Calculated properties

| crystal | symmetry | method | remark | net magnetic moment [μB/atom] |
|---|---|---|---|---|
| Ti3TaC4 | Pm-3m, no. 221 | r²SCAN | - | 0.00 |
| LiIn4Al3As6Te2 | P-4m2 | r2SCAN+rVV10 | - | 0.00 |
| Cs18Ti4O17 | P2_1/c, no. 14 | r²SCAN | - | 0.00 |
| PbHg6Al8Te20 | C2, no. 5 | r2SCAN+rVV10 | - | 0.00 |
| La2Au3Al | Pmm2 | r²SCAN | - | 0.00 |
| Zr4ON3 | R-3m, no. 166 | r²SCAN | - | 0.00 |
| V3Cu4 | Cmme, no. 67 | PBEsol | - | 0.00 |
| tetraarsenic trisulfide (As4S3) | P2_1/m, no. 11 | r2SCAN+rVV10 | - | 0.00 |
| Ba2Sr2Ni8CrV7O32 | P1, no. 1 | r2SCAN+U | - | 0.00 |
| Fe2NiSb2 | C2/m, no. 12 | r²SCAN | the magnetic order is undecided | 1.08 |
| CaV3O4 | Pmma, no. 51 | r2SCAN+U | - | 0.00 |
| BiFeO4 | Pmc2_1, no. 26 | r2SCAN+U | - | 0.00 |
| (NH4)6K3Mg7Ru2F27 | P-3, no. 147 | HSE06 | - | 0.00 |
| Hf2B2O7 | Pnma, no. 62 | HSE06 | - | 0.00 |
| UZrC2 | R-3m | r²SCAN | - | 0.00 |
| MgPd8Sb2 | Immm | r²SCAN | - | 0.00 |